r2SCAN meta-GGA gives C54 TiSi2(001) with one adsorbed Ta atom per cell (157 Å² surface cell, with a the shortest axis and c the longest) (remark: the bare face reconstructs in this cell) a mean Si–Ta bond distance across the interface between added atoms and substrate of 2.60 angstrom and a mean Ti–Ta bond distance across the interface between added atoms and substrate of 2.91 angstrom.